DFT results

Y2TeS2 (Immm) | G0W0@HSE06 with spin-orbit coupling | inversion energy by G0W0 (negative if inverted): 3.57 eV | margin of the class by G0W0: 3.57 eV
tetragonal SnLaBa (I4/mmm) | G0W0@HSE06 with spin-orbit coupling | inversion energy by G0W0 (negative if inverted): -0.03 eV | margin of the class by G0W0: 0.03 eV
tetragonal SnMg₂SiN₄ (I4̄2m) | G0W0@HSE06 with spin-orbit coupling | inversion energy by G0W0 (negative if inverted): 3.96 eV | margin of the class by G0W0: 3.96 eV